Calculated properties

B5As2Sb3 (Imm2) by DFT-PBEsol → longitudinal wave velocity of the polycrystalline aggregate 6.498 km/s, vt (polycrystal) 4.105 km/s, θD from the mean sound velocity 533.2 K
CuHfY (P4/nmm) by MACE-MPA-0 (machine-learned potential) → wavenumber of the lowest-lying optical phonon at the Brillouin zone centre (negative if imaginary) 76.63 cm⁻¹
LaGeNO2 (Imma) by DFT-PBEsol (remark: doubtful) → average ε∞ 7.049, zero-frequency electronic refractive index (directional average) 2.655
Ge3Sn4 (R3m) by DFT-r2SCAN (remark: doubtful; metallic, and in good metals electrons carry most of the heat; the lattice part leaves out scattering by electrons, so may be too high) → lattice contribution to the thermal conductivity normal to the c axis at 300 K 13.01 W/(m K), mean κ_lat of the monoisotopic crystal at T = 300 K 12.01 W/(m K)